Simulation summary

r2SCAN with semicore states predicts that an O atom (bonded to 1 In and 3 Zn at 1.94 to 2.20 Å) in amorphous In-Zn-O with In:Zn = 1:3 (no defects, quench #2) (remark: such values missed their lab check; a learned potential made the glass) has a quadrupole coupling C_Q of ¹⁷O of 1.59 MHz.

HSE06 on r2SCAN geometries predicts that an O atom (bonded to 1 In, 1 Ga and 2 Zn; 2.47 Å from the defect) at interstitial H (charge -1; as a hydroxyl; nearest metals In at 2.5 Å, Zn at 2.6 Å, In at 2.6 Å, Ga at 2.8 Å and Zn at 2.8 Å) in amorphous InGaZnO4 (cooled at 3 K/ps) (remark: such values missed their lab check; a learned potential made the glass; it may ionize in a larger cell; metals trap two of the electrons, and in HSE06 such forms are almost never as stable as charge +1) has a quadrupole coupling C_Q of ¹⁷O of 3.33 MHz.

LAK on r2SCAN geometries gives an O atom (bonded to 2 In and 1 Ga; 3.21 Å from the defect) at interstitial H (charge -1; as H on metal; nearest metals In at 1.7 Å, In at 3.1 Å, In at 3.2 Å, Ga at 3.4 Å and Ga at 3.5 Å) in amorphous indium gallium zinc oxide with an atomic ratio of In:Ga:Zn = 2:2:1 (remark: such values missed their lab check; a learned potential made the glass; usually not the lowest form at this charge; includes a lasting rearrangement of the glass) a quadrupole coupling C_Q of ¹⁷O of 4.64 MHz.

r²SCAN predicts that an O atom (bonded to 1 In and 3 Zn; 2.48 Å from the defect) at interstitial H (charge -1; as H on metal; nearest metals Zn at 1.7 Å, Zn at 1.9 Å, Zn at 2.3 Å, Zn at 2.6 Å and Zn at 3.1 Å) in amorphous In-Zn oxide (In:Zn = 1:5) (remark: such values missed their lab check; a learned potential made the glass; usually not the lowest form at this charge) has a quadrupole coupling C_Q of ¹⁷O of 2.59 MHz and a field-gradient asymmetry η of 0.77.

LAK on r2SCAN geometries predicts that an O atom (bonded to 2 In, 1 Ga and 1 Zn; 2.76 Å from the defect) at interstitial H (charge +1; as a hydroxyl; nearest metals Zn at 2.2 Å, Zn at 2.6 Å, In at 2.6 Å, In at 2.7 Å and In at 2.8 Å) in amorphous indium gallium zinc oxide with an atomic ratio of In:Ga:Zn = 4:2:3 (remark: such values missed their lab check; a learned potential made the glass) has a quadrupole coupling C_Q of ¹⁷O of 3.07 MHz.

r2SCAN with semicore states gives an O atom (bonded to 2 In and 1 Ga at 1.80 to 2.10 Å) in amorphous In-Ga-O with In:Ga = 3:1 (no defects, quench #2) (remark: such values missed their lab check; a learned potential made the glass) a quadrupole coupling C_Q of ¹⁷O of 5.04 MHz.

r²SCAN predicts that an O atom (bonded to 3 Ga; 2.86 Å from the defect) at interstitial H (charge -1; as H on metal; nearest metals Ga at 1.5 Å, Ga at 2.9 Å, Ga at 2.9 Å, Ga at 3.0 Å and Ga at 3.0 Å) in am-Ga<sub>2</sub>O<sub>3</sub> (remark: such values missed their lab check; a learned potential made the glass; usually not the lowest form at this charge; includes a lasting rearrangement of the glass) has a quadrupole coupling C_Q of ¹⁷O of 3.75 MHz and a field-gradient asymmetry η of 0.55.

HSE06 on r2SCAN geometries predicts that an O atom (bonded to 1 In and 2 Ga; 2.66 Å from the defect) at interstitial H (charge +1; as a hydroxyl; nearest metals Ga at 2.3 Å, In at 2.5 Å, In at 2.5 Å, Ga at 2.7 Å and Ga at 2.9 Å) in amorphous In-Ga-O with In:Ga = 1:2 (remark: such values missed their lab check; a learned potential made the glass) has a quadrupole coupling C_Q of ¹⁷O of 5.17 MHz.